compound, symmetry, case, method, remark, result
Sn5S6Se4, C2/m, "sheet, 2 layers", rVV10, -, conduction band minimum below the vacuum level 5.55 eV
IrPd3As8, "R-3, no. 148", "(0001)-oriented surface, t_film = 10.4 Å", HISS, doubtful: it includes the strain energy of another functional's geometry, surface formation energy 1.47 J/m²